DFT results

low-density amorphous InGaZnO4 (5.53 g/cm³), O atom (bonded to 2 In and 2 Zn; 2.58 Å from the defect) at an O vacancy holding two H (charge 0; as two H on metals; the missing O was bonded to 2 In, 1 Ga and 1 Zn; nearest metals Ga at 1.7 Å, Zn at 2.1 Å, In at 2.5 Å, In at 2.8 Å and Ga at 2.9 Å); r²SCAN (remark: such values missed their lab check; a learned potential made the glass); oxygen-17 quadrupolar coupling C_Q -1.83 MHz; quadrupolar asymmetry 0.66
amorphous In-Ga-Zn oxide (In:Ga:Zn = 2:1:1), O atom (bonded to 2 In, 1 Ga and 1 Zn; 4.00 Å from the defect) at an O vacancy (charge +2; the missing O was bonded to 2 In and 1 Ga; nearest metals In at 2.2 Å, Ga at 2.7 Å, Zn at 2.7 Å, In at 2.7 Å and Zn at 3.0 Å); r²SCAN (remark: such values missed their lab check; a learned potential made the glass); oxygen-17 quadrupolar coupling C_Q 2.98 MHz; quadrupolar asymmetry 0.47
In-Ga-Zn oxide (amorphous, 1:3:2 metal atomic ratio), O atom (bonded to 1 In and 2 Ga; 1.85 Å from the defect) at interstitial H (charge -1; as a hydroxyl; nearest metals Zn at 2.3 Å, Ga at 2.4 Å, Ga at 2.4 Å, In at 2.8 Å and In at 3.2 Å); HSE06 on r²SCAN geometries (remark: such values missed their lab check; a learned potential made the glass; metals trap two of the electrons, and in HSE06 such forms are almost never as stable as charge +1; includes a lasting rearrangement of the glass); oxygen-17 quadrupolar coupling C_Q 4.50 MHz
In-Ga-Zn oxide (amorphous, 4:2:3 metal atomic ratio), O atom (bonded to 2 In and 1 Ga; 3.15 Å from the defect) at an O vacancy holding two H (charge +2; as one H on metal and a hydroxyl; the missing O was bonded to 2 In and 2 Ga; nearest metals Ga at 1.8 Å, Ga at 2.2 Å, In at 2.4 Å, In at 2.5 Å and Zn at 3.5 Å); LAK on r²SCAN geometries (remark: such values missed their lab check; a learned potential made the glass); oxygen-17 quadrupolar coupling C_Q 5.05 MHz
In-Ga-Zn oxide (amorphous, 5:1:3 metal atomic ratio), O atom (bonded to 3 In and 1 Ga at 1.97 to 2.40 Å), defect-free, melt-quenched sample 4; r²SCAN with semicore states (remark: such values missed their lab check; a learned potential made the glass); oxygen-17 quadrupolar coupling C_Q -2.52 MHz
In-Ga-Zn oxide (amorphous, 4:1:1 metal atomic ratio), O atom (bonded to 3 In and 1 Zn; 3.71 Å from the defect) at an O vacancy (charge +2; the missing O was bonded to 1 In, 1 Ga and 2 Zn; nearest metals In at 2.3 Å, Zn at 2.4 Å, Zn at 2.5 Å, Ga at 3.1 Å and Zn at 3.2 Å); LAK on r²SCAN geometries (remark: such values missed their lab check; a learned potential made the glass; includes a lasting rearrangement of the glass; the sign means little, as η is near 1); oxygen-17 quadrupolar coupling C_Q -2.42 MHz
amorphous In-Ga-Zn oxide (In:Ga:Zn = 3:1:2), O atom (bonded to 1 In, 1 Ga and 1 Zn at 1.84 to 2.06 Å), defect-free, quenched sample 5; HSE06 on r²SCAN geometries (remark: such values missed their lab check; a learned potential made the glass); oxygen-17 quadrupolar coupling C_Q 5.79 MHz
amorphous In-Ga-Zn oxide (In:Ga:Zn = 3:1:1), O atom (bonded to 1 In and 3 Zn; 3.93 Å from the defect) at an O vacancy holding one H (charge -1; as H on metal; the missing O was bonded to 2 In and 1 Zn; nearest metals In at 1.6 Å, In at 2.1 Å, In at 2.2 Å, Zn at 2.6 Å and Zn at 3.1 Å); LAK on r²SCAN geometries (remark: such values missed their lab check; a learned potential made the glass; it may ionize in a larger cell; metals trap two of the electrons, and in HSE06 such forms are almost never as stable as charge +1; the sign means little, as η is near 1); oxygen-17 quadrupolar coupling C_Q 2.30 MHz
In-Ga-Zn oxide (amorphous, 5:1:6 metal atomic ratio), O atom (bonded to 1 In, 1 Ga and 1 Zn; 3.27 Å from the defect) at an O vacancy holding one H (charge -1; as H on metal; the missing O was bonded to 2 In and 2 Zn; nearest metals Zn at 2.0 Å, Zn at 2.1 Å, In at 2.1 Å, In at 2.3 Å and In at 3.7 Å); HSE06 on r²SCAN geometries (remark: such values missed their lab check; a learned potential made the glass; metals trap two of the electrons, and in HSE06 such forms are almost never as stable as charge +1; includes a lasting rearrangement of the glass); oxygen-17 quadrupolar coupling C_Q 5.44 MHz
Ga2O3 in the amorphous phase, O atom (bonded to 3 Ga at 1.82 to 1.92 Å) (the higher in coupling of 2 such), defect-free, melt-quenched sample 2; r²SCAN with semicore states (remark: such values missed their lab check; a learned potential made the glass); oxygen-17 quadrupolar coupling C_Q 5.21 MHz
amorphous In-Ga oxide (In:Ga = 3:1), O atom (bonded to 3 In and 1 Ga; 2.64 Å from the defect) at an O vacancy (charge +2; the missing O was bonded to 1 In and 2 Ga; nearest metals Ga at 2.1 Å, In at 2.3 Å, Ga at 2.8 Å, In at 3.4 Å and Ga at 3.4 Å); r²SCAN (remark: such values missed their lab check; a learned potential made the glass; includes a lasting rearrangement of the glass); oxygen-17 quadrupolar coupling C_Q 2.85 MHz; quadrupolar asymmetry 0.70
In-Ga-Zn oxide (amorphous, 2:2:1 metal atomic ratio), O atom (bonded to 2 In and 1 Ga at 1.80 to 2.10 Å), defect-free, melt-quenched sample 2; r²SCAN with semicore states (remark: such values missed their lab check; a learned potential made the glass); oxygen-17 quadrupolar coupling C_Q 5.21 MHz
non-crystalline In-Zn oxide of metal composition In:Zn = 1:1, O atom (bonded to 2 In and 2 Zn at 1.93 to 2.37 Å), defect-free, melt-quenched sample 3; r²SCAN (remark: such values missed their lab check; a learned potential made the glass); oxygen-17 quadrupolar coupling C_Q -1.63 MHz; quadrupolar asymmetry 0.55
In2O3 in the amorphous phase, O atom (bonded to 3 In; to 4 In without the defect; 1.78 Å from the defect) at an O vacancy (charge +2; the missing O was bonded to 4 In; nearest metals In at 2.1 Å, In at 2.2 Å, In at 2.9 Å, In at 3.0 Å and In at 3.9 Å); HSE06 on r²SCAN geometries (remark: such values missed their lab check; a learned potential made the glass); oxygen-17 quadrupolar coupling C_Q 6.22 MHz
In-Ga-Zn oxide (amorphous, 1:3:6 metal atomic ratio), O atom (bonded to 1 In, 1 Ga and 1 Zn; 3.16 Å from the defect) at an O vacancy (charge 0; the missing O was bonded to 4 Zn; nearest metals Zn at 1.6 Å, Zn at 1.7 Å, Zn at 1.8 Å, Zn at 1.9 Å and Zn at 2.7 Å); HSE06 on r²SCAN geometries (remark: such values missed their lab check; a learned potential made the glass); oxygen-17 quadrupolar coupling C_Q 4.03 MHz
non-crystalline In-Ga oxide of metal composition In:Ga = 1:1, O atom (bonded to 2 In and 1 Ga; 3.55 Å from the defect) at interstitial H (charge +1; as a hydroxyl; nearest metals In at 2.6 Å, Ga at 2.8 Å, In at 2.8 Å, Ga at 3.0 Å and Ga at 3.0 Å); r²SCAN (remark: such values missed their lab check; a learned potential made the glass); oxygen-17 quadrupolar coupling C_Q 5.02 MHz; quadrupolar asymmetry 0.44